Simulation summary

BrCl2Cs3 [No. 187] | PBE | theoretical smallest direct gap 4.356 eV